rutile TiO2 supercell (8 formula units) with 1 Lu substituting for Ti and 1 F for O, lowest arrangement found, stress-free, space group Imm2 by r²SCAN+rVV10 (remark: not checked against measurements) => mean bond distance around Lu 2.135 Å, minimum first-shell bond length R_min of Lu 2.102 Å, Lu effective coordination number 6, Δr_max(Lu) from the ideal site 0.07 Å, mean bond distance around Ti 1.945 Å, minimum first-shell bond length R_min of Ti 1.790 Å